Calculated properties

Calculations on the neutral Ag vacancy (VAg) (next to 8 Ag and 4 Al) in Ag3 Al1 (C2/c) (supercell of 32 atoms) with DFT-r2SCAN yield an average displacement of first-nearest-neighbor atoms away from the defect site of -0.050 Å and a largest displacement magnitude among host-lattice atoms of 0.117 Å.

Calculations on the neutral Ti vacancy (VTi) (8-fold site) in Al1 In1 Ni2 Pd2 Ti2 (P4̄m2) (supercell of 32 atoms) with DFT-r2SCAN yield an average displacement of first-nearest-neighbor atoms away from the defect site of -0.282 Å and a largest displacement magnitude among host-lattice atoms of 0.731 Å.

Calculations on neutral antisite Pt on the Pd sublattice (PtPd) (site 1 of 7) in Cu1 Pd14 Pt1 (Amm2) (supercell of 48 atoms) with DFT-r2SCAN yield an average displacement of first-nearest-neighbor atoms away from the defect site of -0.002 Å and a largest displacement magnitude among host-lattice atoms of 0.008 Å.

Calculations on the neutral Sn vacancy (VSn) in In3 La3 Rh1 Sn2 (P31m) (supercell of 27 atoms) with DFT-r2SCAN yield an average displacement of first-nearest-neighbor atoms away from the defect site of -0.060 Å and a largest displacement magnitude among host-lattice atoms of 0.095 Å.